DFT results

loss of one Br atom from adsorbed MoO₂Br to the Mo(111) surface, leaving MoO₂* and Br* | harmonic transition-state theory on RPBE//rev-vdW-DF2 | log10 of the rate constant of the forward reaction in s⁻¹ at 200 °C 10.9 | log10 of the rate constant of the forward reaction in s⁻¹ at 300 °C 11.2 | log10 of the rate constant of the forward reaction in s⁻¹ at 400 °C 11.4 | log10 of the reverse rate constant in s⁻¹ at 300 °C, per site at unit coverages 9.3
NH₃* → NH₂* + H* on Ru(0001) precovered with 9.8 NH/nm², lateral cell area: 1.02 nm² | harmonic transition-state theory on optB88-vdW//rev-vdW-DF2 (remark: the same calculation in rev-vdW-DF2 missed its lab check on clean surfaces' barriers; the layer rearranges into a higher form than its reference, and a lower one may exist) | log10 of the rate constant of the forward reaction in s⁻¹ at 200 °C 1.4 | log10 of the rate constant of the forward reaction in s⁻¹ at 300 °C 3.5 | log10 of the rate constant of the forward reaction in s⁻¹ at 400 °C 5.0 | log10 of the reverse rate constant in s⁻¹ at 300 °C, per site at unit coverages 7.1 | log10 of the unblocked reaction probability per gas-surface encounter at 300 °C (no blocking by the layer) -8.6